Calculated properties

Compound  Case  Functional  Remark  Result
glassy InGaZnO4  In atom (neighbours O at 2.08, 2.11, 2.12, 2.18 and 2.21 Å; nearest metal Ga at 3.05 Å; 4.46 Å from the defect) at an O vacancy holding one H (charge 0; as H on metal; the missing O was bonded to 1 In, 1 Ga and 1 Zn; nearest metals Ga at 1.9 Å, Zn at 1.9 Å, In at 2.5 Å, Ga at 2.6 Å and In at 2.9 Å)  r2SCAN meta-GGA  a learned potential made the glass; it may ionize in a larger cell; this form is never the stable one in HSE06  integrated s spin density within the atom's PAW sphere 0.004 electrons; p-orbital spin population in the atom's PAW sphere 0.002 electrons; on-site d spin population (PAW sphere) 0.001 electrons
amorphous phase of In-Ga-Zn-O with 1:3:6 cation stoichiometry  O atom (neighbours Ga at 1.85 Å (which has 3 O), Zn at 2.02 Å (6 O), Zn at 2.17 Å (4 O), In at 2.25 Å (5 O); 2.42 Å from the defect) at an O vacancy with one H 2.8 Å away (charge 0; as H on metal; the missing O was bonded to 2 In, 1 Ga and 1 Zn; the metals nearest to the vacant site are In at 1.2 Å, Zn at 1.9 Å, Ga at 2.5 Å, In at 3.2 Å and Zn at 3.4 Å)  LAK on r2SCAN geometries  a learned potential made the glass; it may ionize in a larger cell; this form is never the stable one in HSE06  integrated s spin density within the atom's PAW sphere 0.005 electrons; p-orbital spin population in the atom's PAW sphere 0.037 electrons
amorphous phase of In-Ga-Zn-O with 2:3:1 cation stoichiometry  O atom (neighbours Ga at 1.81 Å (which has 3 O), Ga at 1.88 Å (4 O), Ga at 2.07 Å (4 O); 1.85 Å from the defect) at an O vacancy holding one H (charge 0; as H on metal; the missing O was bonded to 1 In and 2 Ga; nearest metals Ga at 1.7 Å, In at 2.2 Å, Ga at 2.4 Å, Ga at 3.4 Å and Ga at 3.8 Å)  HSE06 on r2SCAN geometries  a learned potential made the glass; this form is never the stable one in HSE06  integrated s spin density within the atom's PAW sphere 0.006 electrons; p-orbital spin population in the atom's PAW sphere 0.059 electrons
amorphous In-Ga-Zn oxide (In:Ga:Zn = 1:1:2)  O atom (neighbours Ga at 1.87 Å (which has 4 O), Zn at 1.95 Å (4 O), In at 2.11 Å (3 O); 3.5 Å from the defect) at an O vacancy holding one H (charge 0; as H on metal; the missing O was bonded to 1 In, 1 Ga and 2 Zn; nearest metals In at 1.6 Å, Zn at 2.3 Å, Zn at 2.4 Å, Ga at 2.4 Å and Ga at 3.5 Å)  LAK on r2SCAN geometries  a learned potential made the glass; this form is never the stable one in HSE06  integrated s spin density within the atom's PAW sphere 0.008 electrons; p-orbital spin population in the atom's PAW sphere 0.071 electrons
amorphous phase of In-Ga-Zn-O with 1:2:1 cation stoichiometry  Zn atom (neighbours O at 2.01, 2.04 and 2.13 Å; H at 1.76 Å; nearest metal Ga at 2.69 Å; 1.72 Å from the defect) at an O vacancy holding one H (charge 0; as H on metal; the missing O was bonded to 2 Ga and 1 Zn; nearest metals Zn at 1.7 Å, Ga at 1.9 Å, Ga at 1.9 Å, Ga at 3.1 Å and Zn at 3.3 Å)  LAK on r2SCAN geometries  a learned potential made the glass; it may ionize in a larger cell; this form is never the stable one in HSE06  integrated s spin density within the atom's PAW sphere 0.031 electrons; p-orbital spin population in the atom's PAW sphere 0.030 electrons; on-site d spin population (PAW sphere) 0.015 electrons
amorphous Ga-Zn-O with Ga:Zn = 5:1  H atom (neighbours Ga at 1.61 Å (which has 3 O); nearest O at 2.54 and 2.57 Å; H at 1.82 Å) at an O vacancy holding two H (charge +1; as two H on metals; the missing O was bonded to 2 Ga and 1 Zn; nearest metals Ga at 1.8 Å, Ga at 2.2 Å, Zn at 2.3 Å, Ga at 2.9 Å and Ga at 3.2 Å)  r2SCAN meta-GGA  a learned potential made the glass; the structure isn't a minimum in HSE06; this form is never the stable one in HSE06  integrated s spin density within the atom's PAW sphere 0.087 electrons
amorphous Ga-Zn-O with Ga:Zn = 2:1  Ga atom (neighbours O at 1.77, 1.80 and 1.83 Å; nearest metal Ga at 3.09 Å; 1.73 Å from the defect) at an O vacancy (charge +1; the missing O was bonded to 2 Ga and 1 Zn; nearest metals Ga at 1.7 Å, Ga at 1.7 Å, Zn at 2.1 Å, Zn at 3.6 Å and Zn at 3.8 Å)  r2SCAN meta-GGA  a learned potential made the glass; this form is never the stable one in HSE06  integrated s spin density within the atom's PAW sphere 0.019 electrons; p-orbital spin population in the atom's PAW sphere 0.044 electrons; on-site d spin population (PAW sphere) 0.013 electrons
amorphous Ga-Zn-O with Ga:Zn = 1:2  Zn atom (neighbours O at 1.90, 2.00, 2.05 and 2.16 Å; nearest metal Zn at 2.78 Å; 5.09 Å from the defect) at an O vacancy holding one H (charge 0; as H on metal; the missing O was bonded to 1 Ga and 3 Zn; nearest metals Ga at 2.0 Å, Zn at 2.0 Å, Zn at 2.3 Å, Zn at 2.4 Å and Ga at 3.6 Å)  r2SCAN meta-GGA  a learned potential made the glass; this form is never the stable one in HSE06  integrated s spin density within the atom's PAW sphere 0.002 electrons; p-orbital spin population in the atom's PAW sphere 0.001 electrons; on-site d spin population (PAW sphere) 0.001 electrons
amorphous phase of In-Ga-Zn-O with 4:1:1 cation stoichiometry  In atom (neighbours O at 2.12, 2.15, 2.17, 2.26 and 2.30 Å; nearest metal Ga at 3.23 Å; 1.9 Å from the defect) at an O vacancy with one H 2.0 Å away (charge 0; as H on metal; the missing O was bonded to 3 In and 1 Zn; the metals nearest to the vacant site are In at 1.9 Å, Ga at 1.9 Å, In at 2.5 Å, In at 3.0 Å and Zn at 3.0 Å)  HSE06 on r2SCAN geometries  a learned potential made the glass; the structure isn't a minimum in HSE06; it may ionize in a larger cell; this form is never the stable one in HSE06  integrated s spin density within the atom's PAW sphere 0.048 electrons; p-orbital spin population in the atom's PAW sphere 0.041 electrons; on-site d spin population (PAW sphere) 0.012 electrons